Calculated properties

Sr2Ag2In intermetallic (C2/c), (010)-oriented surface, 9.1 Å film / DFT (LDA) / work function φ 2.47 eV